According to DFT (r2SCAN), ZrTiNb2Si4 in No. 25 has an average DOS within approximately ±0.2 eV of the Fermi level of 0.453 states/eV per atom.